{"formula": "MgNbPt2", "sg": "P4/mmm", "xc": "DFT (r2SCAN)", "lattice constant a [Å]": 2.878, "lattice constant c [Å]": 7.635, "density [g/cm³]": 13.32, "mean distance to the nearest neighbour [Å]": 2.776}
{"formula": "lanthanum germanide (LaGe2)", "sg": "I41/amd", "case": "fixed LaSi2 cell", "xc": "DFT (PBEsol)", "resistivity at 300 K [μΩ cm]": 34, "experiment": "unstrained LaGe2 (phase not stated): resistivity 87 μΩ cm (298 K)"}